Task: estimate the r2SCAN on HSE06 geometries result for a beryllium–hydrogen defect pair (Be_Si–H_i) in 4H-silicon carbide (P63mc) (4H polytype, charge 0, spin 1/2, on the quasi-cubic site of Si, about C1 symmetry, nucleus: C with 4 Si at 1.89 to 1.92 Å, 3.03 Å from the atom with the most spin) (remark: in a test radical the isotropic part was over 25% off the all-electron value).
Answer: A_iso(¹³C) 10.9 MHz and dipolar part of the ¹³C hyperfine interaction, (A∥ − A_iso)/2 7.21 MHz